First-principles data

Q: What does HSE06-D3(BJ)//r2SCAN+rVV10 give for H2 adsorbed on a full inhibitor layer of (dimethylamino)trimethylsilane (bound by SiMe3(NMe2) + H* → SiC3H9* + C2H7N; 2.8 per nm²) on a-SiO2 slab with 4.1 surface OH per nm² (lateral cell area: 1.45 nm²) (remark: r2SCAN+rVV10 missed its lab check on layers' densities and losses; one patch of a glass that a learned potential made; the slab has a lower form)?
A: The molecular ΔE_ads (negative for binding) is -0.05 eV.

Task: estimate the ωB97M-V//r2SCAN+rVV10 result for MoO2Cl2 adsorbed on a full inhibitor layer of benzotriazole (bound by benzotriazole + OH* → C6H4N3* + H2O; 3.6 per nm²) on a-Al2O3 slab with 7.2 surface OH per nm² (lateral cell area: 1.11 nm²) (remark: not checked against measurements; one patch of a glass that a learned potential made; the slab has a lower form).
Answer: molecular ΔE_ads (negative for binding) -0.55 eV

Q: What does optB88-vdW//r2SCAN+rVV10 give for tricarbonyl(1,3-cyclohexadiene)ruthenium adsorbed on a full inhibitor layer of bis(dimethylamino)dimethylsilane (bound by SiMe2(NMe2)2 → SiC6H17N2* + ½ H2; 1.9 per nm²) on bare Ru(0001) (1.57 nm² cell) (remark: not checked against measurements; it binds more strongly between the inhibitors)?
A: The molecular ΔE_ads (negative for binding) is -0.72 eV.

Task: estimate the optB88-vdW//r2SCAN+rVV10 result for tetrakis(tert-butoxo)hafnium adsorbed on a full inhibitor layer of butanethiol (bound by BuSH → C4H9S* + ½ H2; 6.1 per nm²), less one molecule per cell, on bare Cu(111) (1.48 nm² cell) (remark: not checked against measurements).
Answer: molecular ΔE_ads (negative for binding) -1.23 eV

Q: What does rev-vdW-DF2//r2SCAN+rVV10 give for butyltrihydroxysilane adsorbed on Mo (110), bare (lateral cell area: 1.12 nm²) (remark: this method missed its lab check on desorption)?
A: The molecular ΔE_ads (negative for binding) is -1.74 eV.

Task: estimate the RPBE//r2SCAN+rVV10 result for acetic acid adsorbed on Ru(0001) surface covered by disordered RuO2 with 3.8 OH/nm² (Ru native-oxide model) (lateral cell area: 1.57 nm²) (remark: not checked against measurements; its electronic state is in doubt; one patch of a glass that a learned potential made).
Answer: molecular ΔE_ads (negative for binding) -0.21 eV

Q: What does rev-vdW-DF2//r2SCAN+rVV10 give for MoOCl4 adsorbed on a-HfO2 slab with 6.7 surface OH per nm² (lateral cell area: 1.19 nm²) (remark: not checked against measurements; includes a rearrangement of the surface; one patch of a glass that a learned potential made)?
A: The molecular ΔE_ads (negative for binding) is -1.77 eV.

Q: What does HSE06-D3(BJ)//r2SCAN+rVV10 give for bis(ethylcyclopentadienyl)ruthenium adsorbed on a full inhibitor layer of aniline (bound by aniline + OH* → C6H6N* + H2O; 2.7 per nm²) on a-TiO2 slab with 4.1 surface OH per nm² (lateral cell area: 1.46 nm²) (remark: not checked against measurements; one patch of a glass that a learned potential made)?
A: The molecular ΔE_ads (negative for binding) is -1.23 eV.

Q: What does r2SCAN+rVV10 give for tricarbonyl(cycloheptatriene)molybdenum adsorbed on native copper oxide modeled as Cu2O(100) with 5.6 bridging OH nm⁻² (lateral cell area: 1.43 nm²) (remark: not checked against measurements)?
A: The molecular ΔE_ads (negative for binding) is -0.97 eV.

Q: What does r2SCAN+rVV10 give for (dimethylamino)trimethylsilane adsorbed on hydroxylated m-ZrO2(-111) with 4.5 × 10¹⁴ bridging OH/cm² (lateral cell area: 1.33 nm²) (remark: not checked against measurements; includes a rearrangement of the surface)?
A: The molecular ΔE_ads (negative for binding) is -1.12 eV.

Q: What does HSE06-D3(BJ)//r2SCAN+rVV10 give for bis(ethylcyclopentadienyl)ruthenium adsorbed on a full inhibitor layer of acetylacetone (enol) (bound by Hacac + OH* → C5H7O2* + H2O; 2.8 per nm²), less one molecule per cell, on native oxide of Co metal (wurtzite CoO(0001) model, 5.7 bridging OH groups per nm²) (lateral cell area: 1.40 nm²) (remark: not checked against measurements)?
A: The molecular ΔE_ads (negative for binding) is -0.87 eV.

Task: estimate the rev-vdW-DF2//r2SCAN+rVV10 result for H2 adsorbed on a-Si3N4 (4.3 NH2/nm², 4.3 NH/nm²) after the reaction N-H* + MoOF4 → N-MoOF3* + HF (lateral cell area: 1.16 nm²) (remark: not checked against measurements; one patch of a glass that a learned potential made; the slab has a lower form).
Answer: molecular ΔE_ads (negative for binding) -0.08 eV

Task: estimate the optB88-vdW//r2SCAN+rVV10 result for pentakis(dimethylamido)tantalum adsorbed on a full inhibitor layer of butanethiol (bound by BuSH → C4H9* + S* + ½ H2; 2.7 per nm²) on W (110), bare (lateral cell area: 1.48 nm²) (remark: not checked against measurements).
Answer: molecular ΔE_ads (negative for binding) -1.16 eV

Q: What does r2SCAN+rVV10 give for HfI4 adsorbed on Si(100)-(2×1), with one H on each dimer atom (1.18 nm² cell) (remark: not checked against measurements)?
A: The molecular ΔE_ads (negative for binding) is -0.46 eV.

Q: What does rev-vdW-DF2//r2SCAN+rVV10 give for H2 adsorbed on TiN(111), with a full layer of NH in the places of the next N (0.93 nm² cell) (remark: not checked against measurements)?
A: The molecular ΔE_ads (negative for binding) is -0.06 eV.